With r2SCAN+rVV10, we obtain for a (201)-oriented surface of trifluorosulfonium tetrafluoroborate ((SF3)(BF4)) [Pnma] a surface energy σ of 0.16 J m-2. Calculations on ThAsH [P63/mmc] (temperature: 300, mass of: As, mass: 30.0) with Boltzmann equation in r2SCAN, with As's mass set to 30 yield a κl,avg (300 K, BTE, r2SCAN, mass of one element modified) of 27.25 W m-1 K-1, a maximum directional κL at room temperature from the r2SCAN phonon Boltzmann transport equation with one element's mass modified of 29.75 W m-1 K-1, a lowest directional κL at room temperature (r2SCAN, phonon BTE, mass of one element altered) of 22.25 W m-1 K-1, a ratio of κph along the most conductive direction to that along the least conductive at room temperature with one element assigned a different mass (Boltzmann transport, r²SCAN meta-GGA) of 1.34, a mean phonon thermal conductivity of the isotopically pure crystal at room temperature from the Boltzmann transport equation in r2SCAN, with the mass of one element altered of 27.38 W m-1 K-1 and a mean relative phonon linewidth at room temperature (BTE, r2SCAN, one element's mass changed) of 0.49 %. Calculations on NdCu2Ga2 [I4/mmm] with r2SCAN yield a formation enthalpy of -0.49 eV/atom. With r2SCAN, we obtain for CaC [C2/c] a B0 of 34 GPa. Calculations on NbNF2 [I4cm] with r2SCAN yield a volume of 16.9 Å3/atom. With r2SCAN, we obtain for Pd5CuBe3 [I4mm] a magnetization M of 0.00 μ_B/atom. Calculations on Cs8Zn3BeTi4O16 [C2] with r2SCAN yield a formation enthalpy of -2.44 eV/atom. Calculations on the (210) surface of MgPt2Be2 [P42/mnm] with PBEsol yield a surface energy σ of 1.69 J m-2. Calculations on Tl5SrTiTaSe8 [P2] with HSE06 yield a calculated VBM–CBM gap of 2.44 eV. Calculations on Nb3As2Te2 [R-3m] with r2SCAN with the coupling to phonons yield a r2SCAN Sommerfeld coefficient of 14.64 mJ/(mol K²). Calculations on ZnGa4ON4 [R3m] (temperature: 300, grain: 20) with PBEsol yield a largest principal value of the PBEsol BTE lattice thermal conductivity tensor at room temperature of 80.69 W m-1 K-1, an average lattice thermal conductivity of the isotopically pure crystal at room temperature (BTE, PBEsol) of 77.11 W m-1 K-1, a proportion of heat-carrying phonon scattering caused by 4-phonon interactions at room temperature (Peierls-Boltzmann equation, DFT-PBEsol) of 7.0 %, a Λ50 (PBEsol phonon BTE, 300 K) of 225.1 nm, a PBEsol lattice thermal conductivity κa at room temperature from the Peierls–Boltzmann equation of 80.69 W m-1 K-1 and a BTE-calculated LTC parallel to the b axis at room temperature using the PBEsol functional of 80.69 W m-1 K-1. With Boltzmann equation in r2SCAN+U, with Pt's mass set to 48, we obtain for PtTiO4 [Cmmm] (temperature: 300, mass of: Pt, mass: 48.0) an average lattice thermal conductivity at room temperature (BTE, r2SCAN+U) with the atomic mass of one element changed of 27.36 W m-1 K-1, a κL along the highest-κL direction with one element's mass modified (BTE, r²SCAN+U, 300 K) of 43.70 W m-1 K-1, a smallest principal value of the lattice thermal conductivity tensor at room temperature from the Boltzmann transport equation with r²SCAN+U and a modified mass for one element of 18.57 W m-1 K-1, a ratio of κph in the most conductive direction to that in the least conductive at room temperature with one element assigned a different mass (BTE, r2SCAN with Hubbard U) of 2.35, an isotopically pure κ_lat at room temperature (orientational average, phonon BTE, r²SCAN+U, mass substitution on one element) of 27.67 W m-1 K-1 and a mean relative phonon linewidth at room temperature (BTE, r2SCAN+U, one element's mass changed) of 1.65 %. Calculations on Li3La6ZnIn3Se16 [R3c] (temperature: 300) with r2SCAN yield a lattice contribution to the thermal conductivity at room temperature, maximized over direction (Boltzmann equation, r2SCAN functional) of 1.04 W m-1 K-1, a mean κ_lat at room temperature with no phonon–isotope scattering (r2SCAN phonon BTE) of 0.98 W m-1 K-1, a r2SCAN BTE 4ph share of heat-carrying phonon scattering at room temperature of 6.4 %, a phonon MFP at 50% of cumulative κL at room temperature from the Boltzmann transport equation with r2SCAN of 43.6 nm, a lattice thermal conductivity along the a axis at room temperature from the Boltzmann transport equation with r2SCAN of 0.95 W m-1 K-1 and a lattice thermal conductivity along the b axis at room temperature (BTE, r2SCAN) of 0.95 W m-1 K-1. With r2SCAN, with independent particles, we obtain for Ru3Pt3Ga10 [P-4n2] a k_film(365 nm) of 2.57 and a thin-film refractive index (n) at λ = 365 nm of 3.53. With PBEsol, with HSE06's band energies, we obtain for BeGeN2 [P-4m2] (carriers: electrons) a share of electron resistivity from LA and TA phonon scattering (nearest 5%) of 15 % and a HSE06 electron DOS effective mass of 0.42 m0. With r2SCAN, we obtain for HfO2 [Pbcn] (temperature: 300) a c-axis phonon thermal conductivity κph at room temperature (Boltzmann transport equation, r²SCAN meta-GGA) of 15.16 W m-1 K-1 and a κ_lat/α_linear (r2SCAN, 300 K) of 5.26 MW/m. As measured, HfO2 (monoclinic, P21/c) has a thermal conductivity of 1.14 W/(m K). Calculations on Lu5Pb3Ge(131) surface [C2/m] with r2SCAN yield a work function φ of 3.29 eV. Calculations on Cu2SCl [R3m] with r2SCAN yield a polarised reflectance contrast ΔR at 555 nm of 8 points. Calculations on HfSnC6 [P63mc] with r2SCAN yield a maximum electromechanical coupling coefficient k_t² of 0.2 %, a largest d33 over all crystal orientations of 1.9 pC/N, a highest longitudinal piezoelectric stress constant of 0.15 C/m², a max. clamped-film piezoelectric constant e31,f of 0.24 C/m², a g33,max of 15.2 mV m/N and a maximum piezoelectric energy-harvesting FOM (e31,f)²/(ε_0ε_r) of 0.5 GPa. Calculations on Y2IrO6 [P21/c] (temperature: 300, grain: 50) with Boltzmann equation in r2SCAN (remark: without scattering by spins) yield a direction-averaged lattice contribution to the thermal conductivity at room temperature from Boltzmann transport theory at the r2SCAN level of 3.73 W m-1 K-1, a κ_lat along the lowest-conductivity axis (T = 300 K, BTE, r²SCAN) of 2.33 W m-1 K-1, a ratio of largest to smallest principal lattice thermal conductivity at room temperature from the phonon Boltzmann equation at the r²SCAN level of 2.07 and an average lattice thermal conductivity at room temperature for a grain size of 50 nm (r2SCAN) of 2.2 W m-1 K-1. Calculations on the (210) surface of Ni4SiB [Pnma] (no spin) with r2SCAN yield a surface energy σ of 2.13 J m-2. With r2SCAN+rVV10, we obtain for YGe2Si [Cmcm] a calculated VBM–CBM gap of 0.00 eV. Calculations on Y6N5 [C2/m] with r2SCAN yield a B0 of 138 GPa. Calculations on SnPo [Fm-3m] with r2SCAN+rVV10 yield a modulus of rigidity of 29 GPa and a modulus of elasticity of 73 GPa. Calculations on c-trizirconium tetranitride [I-43d] (carriers: holes) with PBEsol, with the gap widened to HSE06's yield an ion-clamped dielectric constant (Eg increased to the HSE06 value) of 10.8 and a static relative permittivity εr with the bandgap opened to match HSE06 of 41.1. Calculations on Hf2GaSb [P21] with r2SCAN+rVV10 yield a magnetization M of 0.00 μ_B/atom. With Meep, on r2SCAN with the gap of HSE06, we obtain for Ni2MnS3 [P63/mmc] a WGP ER (λ = 193 nm) of 37.0 dB and a wire-grid polarizer transmittance at 193 nm of 25 %. Calculations on Ca4DyO5 [I4/m] with r2SCAN yield a formation enthalpy of -3.17 eV/atom. Calculations on the (100) surface of Sr3As4 [Fdd2] with r2SCAN+rVV10 yield a surface energy σ of 0.69 J m-2. With HSE06, we obtain for CsAu [Fm-3m] a Nv*K* for holes (HSE06) of 4.8, a smallest principal hole effective mass (HSE06) of 0.52 m0, a largest eigenvalue of the HSE06 hole effective mass tensor of 0.52 m0, a smallest HSE06-calculated vertical energy distance from the hole band to the next band near the VB edge of 1.53 eV, an assured p-type complexity factor at the HSE06 level of 4.8 and an assured valence-band density of states effective mass at the HSE06 level of 1.49 m0. With r2SCAN+U, we obtain for SrLaMnNbO6 [Pc] a modulus of rigidity of 65 GPa and a modulus of elasticity of 169 GPa. With r2SCAN, we obtain for ScW2B4 [Immm] a calculated VBM–CBM gap of 0.00 eV.